Zr8CO3 (C2/m), neutral Zr vacancy (site 2 of 3), 36-atom cell by DFT (PBEsol) -> near-Fermi-level density of states (DOS, window half-width ≈ 0.4 eV) 0.702 states/eV per atom
LaYAuZn (P4mm), neutral Au-on-Y antisite, 32-atom cell by DFT (r2SCAN) -> average displacement of first-nearest-neighbor atoms away from the defect site 0.064 Å, maximum atomic displacement in the host lattice 0.710 Å